Simulation summary

crystal & symmetry & theory & average nearest-neighbor distance at the 4-coordinate V site [Å] \\
\hline
monoclinic HfO$_{6}$V$_{2}$ & C2 & DFT (PBEsol) & 1.766 \\